Crystal  Space group  System  Functional  Remark  Formation energy [eV/atom]  experiment
CuBiNCl  R3m  -  DFT (LDA)  -  0.10  -
Hf6FeGa2  P-62m  -  DFT-PBEsol  -  -0.38  -
Nb2OC  Imm2  -  DFT-PBE  doubtful: it includes the strain energy of another functional's geometry  -1.16  -
AuAgCu2  P4/mmm  -  DFT-PBE  doubtful: it relaxed to a cell whose proportions differ from the given one's by over 8%  0.01  -
Pb2TiSnO6  P4/mmm  -  BLYP  doubtful: it includes the strain energy of another functional's geometry  -1.77  -
WNbSe4  P-6m2  -  DFT (LDA)  doubtful: it includes the strain energy of another functional's geometry  -0.74  -
MoFeNi  P2_1/m  -  DFT-PBE  -  0.02  -
GaNbC2  P3m1  -  PET-OMAD-S (machine-learned potential)  -  0.41  -
Cs2SrV4O12  P4/mmm  -  DFT-r2SCAN  -  -2.72  -
Nd3FeO6  Cmc2_1  -  PBE+U  -  -3.29  -
HfPtTe4  P2/m  -  PBE+D3(BJ)  -  -0.47  -
Pr5Ni6In11  Cmmm  -  DFT-PBE  -  -0.42  -
BaSrHf2O6  Fm-3m  -  PW91  doubtful: it includes the strain energy of another functional's geometry  -3.59  -
VWS2Se2  -  sheet  MS2  doubtful: it includes the strain energy of another functional's geometry  -0.73  -
InBSF4  F-43m  -  PET-MAD-S 1.6 (machine-learned potential)  -  -2.08  -
Ru3Ni5Ge2Si2  P3m1  -  DFT-PBEsol  -  -0.36  -
Cr4MoCAs4  P3m1  -  DFT-PBEsol  -  -0.05  -
wurtzite indium arsenide  -  -  PET-MAD-S 1.6+D3(BJ) (machine-learned potential)  -  -0.36  InAs (F-43m): formation enthalpy = -57.8 kJ/mol
Ta4GaTe4Se4  F-43m  -  MACE-MPA-0 (machine-learned potential)  -  -0.61  -
VPtSe2Te2  P2/m  -  r²SCAN+rVV10  doubtful: it includes the strain energy of another functional's geometry  -0.46  -
Sb2O2BrI  P4mm  -  PBE+D3  -  -1.09  -
TiWCN  R3m  -  WC  doubtful: it includes the strain energy of another functional's geometry  -0.92  -
YAlN2  P4/mmm  -  DFT-PBEsol  -  -1.16  -
SrCaZr2O6  P4/mmm  -  DFT-PBE  -  -3.18  -